| Formula | Space group | System | Functional | Remark | Result |
|---|---|---|---|---|---|
| a shorted capacitor of polar (Pca21) Hf0.5Zr0.5O2 (001) between W(110) electrodes | - | 8 cation planes thick, ordered alloy, bcc W strained to fit the film, abrupt single-domain model, polarization counted from cubic fluorite, with 1/2 O removed and 1/2 F added for each outermost cation at its top interface, polarized toward the top interface | RPBE on r2SCAN+rVV10 geometries | not checked against measurements | electron barrier shift ΔΦe at the upper interface (nonstoichiometric minus stoichiometric) -0.14 eV |
| bare Ge(100), with buckled dimers (p(2×2)) | - | reaction GeCl4 → GeCl3* + Cl*, 1.28 nm² cell, gas at 10 Pa | transition-state theory on HSE06-D3(BJ)//r2SCAN+rVV10 | r2SCAN+rVV10 missed its lab check on sticking probabilities; a lower path may exist | Arrhenius activation energy Ea with the adsorbed state as initial state, T = 250 °C 0.26 eV; log10 of the rate constant from the adsorbed state in s⁻¹ at 250 °C 9.7; log10 of the reverse rate constant in s⁻¹ at 250 °C -9.8; base-10 logarithm of the reactive sticking coefficient, 250 °C -0.8 |
| CuAl2 | I4/mcm | Ge on Al's site, rich limits set by the pure elements or spontaneous vacancies, ignoring other compounds | r2SCAN | not checked against measurements | solution energy of Ge under Cu-rich conditions, relative to bulk Ge 0.32 eV; solution energy of Ge under Al-rich conditions, relative to bulk Ge 0.56 eV |
| initially clean diamond(100)-(2×1) with symmetric dimers after adsorption of 11.9 H atoms per nm² | - | reaction H(g) → H(surface), 1.01 nm² cell | r2SCAN+rVV10 | this method missed its lab check on metals; r2SCAN+rVV10's magnetism here may be an artefact | cumulative average reaction energy up to this coverage, starting from zero -4.36 eV |
| H2 adsorbed on Rh(211) precovered with 15.0 H per nm² | - | 1.07 nm² cell | RPBE//rev-vdW-DF2 | the same calculation in rev-vdW-DF2 missed its lab check on clean surfaces; a pose with a barely broken bond is lower; an adsorbed state may be short-lived; only a state on top of the layer, and a chemisorbed one may have been missed; it may split as it lands | adsorption energy E_ads (negative = bound) 0.02 eV |
| individual Mn atom on a free-standing 1H-MoTe2 monolayer in which O occupies one Te site of the upper Te plane | - | at its deepest site | r2SCAN+rVV10 | - | closest Mn–Te distance 2.64 Å |
| amorphous Al2O3 on amorphous InGaZnO4 | - | Al atom (bonded to 4 O at 1.77 to 1.96 Å and 1 F at 1.78 Å; bonded to the added F; 3.3 Å into the amorphous Al2O3 from the interface) at an O vacancy with added 2 F (charge 0; 5.6 Å into the amorphous Al2O3 from the interface) in a stack | r2SCAN ΔSCF on HSE06 geometries | atoms' shifts narrowly missed their lab check; one small model of the interface; the frozen core made Al's shifts 12% off in test molecules | ΔBE(Al 2p) vs. the interior mean of defect-free amorphous Al2O3 0.63 eV |
| H2PO4⁻ attack on an In(OH)2(H2O)-OIn(OH)2(H2O) cluster representing In2O3 with In–O bond rupture in aqueous medium | - | 3 further explicit waters, etchant at 1 mol/L, an alternative to the lowest path found, a path on which the metal first binds the new group | PBE0-D3(BJ)/SMD//B3LYP-D4 | this method missed its lab check; rough, as a constrained structure stands in for a saddle; the metal has fewer neighbors than in many solids, so may react far more easily than its film; the metal may hold too few waters; ωB97M-V's barriers on metals are below measured ones; forms with a further bridge, which can be much lower, were left out | ΔG‡(25 °C, largest rise from reactants or any earlier minimum) 43.3 kJ mol⁻¹ |
| amorphous indium gallium zinc oxide with an atomic ratio of In:Ga:Zn = 3:1:2 | - | Ga atom (bonded to 4 O at 1.82 to 1.88 Å) (the higher in coupling of 2 such), defect-free, quenched sample 2 | HSE06 on r2SCAN geometries | such values missed their lab check; a learned potential made the glass | ⁷¹Ga quadrupole coupling C_Q (eQV_zz/h) 13.4 MHz |
| amorphous In-Ga oxide (In:Ga = 1:5) | - | Ga atom (bonded to 4 O at 1.85 to 1.87 Å), defect-free, quenched sample 1 | LAK on r2SCAN geometries | such values missed their lab check; a learned potential made the glass | ⁷¹Ga quadrupole coupling C_Q (eQV_zz/h) -12.4 MHz |
| 3-atom Al cluster on bare NiSi(010), in the setting Pnma, whose b is the shortest axis | - | lowest form found, including any reaction with the surface | r2SCAN+rVV10 | this method missed its lab check; may include a change of the surface itself; it reacts with the surface, and a lower structure may well be missing; the thin slab distorts; the surface is metastable, as it has a lower form | energy per atom to break the cluster up completely into isolated adatoms on the surface -0.14 eV; per-atom energy with the bulk metal as zero -0.63 eV; binding energy per atom relative to free atoms (positive = bound) 4.37 eV |
| reaction SiH2Cl2* → SiH2Cl* + Cl* on Co/Si-terminated CoSi(100) precovered with 8.5 Cl per nm² | - | 1.17 nm² cell | RPBE//rev-vdW-DF2 | the layer rearranges into a higher form than its reference, and a lower one may exist; it binds differently on the clean surface | change in transition-state energy from the clean surface, with both energies relative to the gas 4.75 eV |